Q: What does LAK give for SnGe3 (Pmn21) (remark: doubtful: it includes the strain energy of another functional's geometry)?
A: The formation energy is 0.08 eV/atom.

Task: estimate the PBEsol result for GaFe (#221).
Answer: formation energy -0.14 eV/atom

Task: estimate the r²SCAN result for LiO₈ (#8) (remark: doubtful: the cells may differ in a second way, such as a distortion that only some of them made, so their differences needn't come from the stated change; without LO-TO splitting).
Answer: highest zone-center phonon 1541 cm-1

Experiment gives Al2ZnO4 (Fd-3m) a formation enthalpy of -2071 kJ/mol (298 K).
Task: estimate the MACE-MPA-0 (machine-learned potential) result for Al₂ZnO₄ (#63).
Answer: formation energy -2.60 eV/atom

Q: What does PET-OMat-S (machine-learned potential) give for Ga₆NP₅ (#25)?
A: The elastic Debye temperature is 437.7 K.

Task: estimate the TM result for AgSO₄ (#2) (+3% (010) biaxial strain, out-of-plane dimension fixed).
Answer: density of states within about 0.4 eV of the Fermi level 0.319 states/eV per atom

Task: estimate the HSE06 result for NbAg₂LiS₄ (#111).
Answer: density 3.261 g/cm³, mean distance to the nearest neighbour 2.390 Å, lattice constant a 6.045 Å, lattice constant c 6.186 Å and mean distance from S to its 4 nearest neighbours 2.483 Å

Task: estimate the r²SCAN result for MgSr₂BN₃ (#123).
Answer: density 3.767 g/cm³, mean distance to the nearest neighbour 2.001 Å, lattice constant a 3.497 Å, lattice constant c 9.095 Å and mean distance from the Mg site to its 6 nearest neighbours 2.718 Å

Task: estimate the PET-OMat-S (machine-learned potential) result for PbAu₃Sr₂ (#166).
Answer: elastic constant C44 13.43 GPa, Poisson's ratio (Hill average) 0.401, longitudinal speed of sound in a polycrystal 2.488 km/s, transverse speed of sound in a polycrystal 1.010 km/s and elastic Debye temperature 115.1 K

Q: What does r²SCAN give for Al₂GaN₂Sb (#8)?
A: The density is 5.124 g/cm³, the mean distance to the nearest neighbour is 2.047 Å, the lattice constant a is 11.92 Å, the lattice constant b is 3.235 Å, the lattice constant c is 5.013 Å and the β of the conventional cell is 113.5 °.

Task: estimate the optB86b-vdW result for Cu₂Ta₃ (#139).
Answer: calculated band gap 0.00 eV

Task: estimate the PBEsol result for HgBe3S3Se (R3m) (-2% uniaxial strain along [11-20]).
Answer: energy relative to the unstrained cell 2.295 meV/atom and uniaxial stress, positive in tension -2.166 GPa